compound	space group	system	functional	remark	result
Ti-Mo-Cu compound Ti4MoCu3	P4/mmm	neutral V_{Mo} center, 32-atom simulation cell	r2SCAN	-	density of states within about 0.4 eV of the Fermi level 0.898 states/eV per atom; spin polarisation near the Fermi level 6.46 %; net spin moment of the cell 9.915 μB; largest spin moment on one atom 0.747 μB
NbTi2SiC4(11-20) surface	P3m1	6.5 Å slab	r2SCAN	-	density of states within about 0.2 eV of the Fermi level 0.388 states/eV per atom
Al6PAs5	C2	-	HSE06	-	volume 22.5 Å³/atom
Sc-Ga-Sn compound Sc5Ga2Sn	Fmmm	neutral V_{Sn} center, 32-atom simulation cell	EV93	-	density of states within about 0.4 eV of the Fermi level 1.132 states/eV per atom
Y2Sb (yttrium antimonide)	P4/nmm	(001) surface, 8.4 Å slab	GAM	-	work function 2.56 eV
La-In compound LaIn6	P4/nbm	-	PBEsol	-	bulk modulus 52 GPa
SrSn2Te3 (strontium tin telluride)	Immm	(100) surface, 9.1 Å slab	PBEsol	-	theoretical smallest direct gap 0.931 eV
NbW2Mo5	I4/mmm	neutral Mo vacancy (next to 2 Mo, 2 Nb and 4 W), 32-atom cell	r2SCAN	-	mean outward shift of the defect site's first shell of neighbours -0.029 Å; largest shift of a host atom 0.060 Å
Al3PAs2	Pm	-	M06-SX	-	theoretical widest gap near the Fermi level 2.152 eV; theoretical gap between filled and empty levels 2.152 eV
ZrMoN2	Pnma	-	r2SCAN	-	volume 11.0 Å³/atom
HfZr6Ti5Fe2Se4	Cm	-	PET-OMat-S (machine-learned potential)	-	bulk modulus 118 GPa
Ca4Bi3SbSe8F4	I4mm	-	r²SCAN+D3(BJ)	-	density 5.775 g/cm³; mean distance to the nearest neighbour 2.575 Å; lattice constant a 5.682 Å; lattice constant c 28.80 Å; mean distance from Bi to its 5 nearest neighbours 2.845 Å; mean distance from Sb to its 5 nearest neighbours 2.819 Å
SnGe5 (tin germanide)	Pmm2	Sb_{Ge} center (site 4 of 7), 1 of 20 replaced	PBEsol	-	substitution energy 0.64 eV
hexagonal MgB2	-	Cu_{Mg} center, 4.17% Cu doping	r2SCAN	doubtful: the k-mesh, or the interpolation on it, may be too coarse	density of states within about 0.4 eV of the Fermi level 0.207 states/eV per atom
InAg8Te6 (indium silver telluride)	P1	distant dopant pair	PET-OMAD-S (machine-learned potential)	doubtful: the cells may differ in a second way, such as a distortion that only some of them made, so their differences needn't come from the stated change	interaction energy of the pair (negative for attraction) 0.005 eV
Be-Nb compound Be12Nb	I4/mmm	neutral Be_{Nb} center, 52-atom simulation cell	LDA	-	density of states within about 0.4 eV of the Fermi level 0.174 states/eV per atom
ordered La2Br2.5Cl0.5	C2/m	-	r2SCAN	-	density of states within about 0.4 eV of the Fermi level 0.504 states/eV per atom
Mn2Rh3Si (manganese rhodium silicide)	Cmmm	-	PBEsol	-	volume 13.2 Å³/atom
MgCr5Se8	I-4m2	-	PBEsol	-	lattice constant a 7.446 Å; lattice constant c 10.52 Å
BSi2P(110) surface	I-42d	5.3 Å slab	SevenNet-l3i5 (machine-learned potential)	-	surface energy 1.26 J/m2
GdYCuO4 (gadolinium yttrium copper oxide)	Cmcm	-	MACE-MPA-0 (machine-learned potential)	-	bulk modulus 151 GPa
SnNi2S3 (tin nickel sulfide)	P-3m1	-	SevenNet-l3i5 (machine-learned potential)	-	formation energy -0.35 eV/atom
Au3Ag	I4/mmm	(100) surface, 8.1 Å film	EAM (force field)	-	surface energy 1.03 J/m2
CaMnF5	C2/c	Mg substituting for Mn, 1 in 4	HSE06	not the ground state; doubtful	theoretical widest gap near the Fermi level 1.536 eV